First-principles data

We ran HSE on AgBiSeCl2 (Cmcm) and found that its calculated VBM–CBM gap is 1.96 eV.
When PbSe (Pm-3m) is calculated with HSE, the calculated VBM–CBM gap is 0.00 eV. As measured, PbSe (phase not stated) has a band gap of 0.27 eV (bulk).
We ran HSE on Cs4Na5Sb3 (P-43m) and found that its calculated VBM–CBM gap is 0.34 eV.
We ran HSE on Cu2GaAlS4 (P-4m2) and found that its calculated VBM–CBM gap is 2.16 eV.
When Li13Sb3Te2 (C2/m) is calculated with HSE, the calculated VBM–CBM gap is 1.68 eV.
We ran an optimally tuned hybrid with spin-orbit coupling on Cs2MgBrCl3 (Pnma) and found that its calculated VBM–CBM gap is 8.37 eV.
We ran DD-r2SCANH on NaF2(BF4) (P-1) and found that its calculated VBM–CBM gap is 12.38 eV.
We ran HSE on Li2CaTa2O7 (I4/mmm) and found that its calculated VBM–CBM gap is 3.66 eV.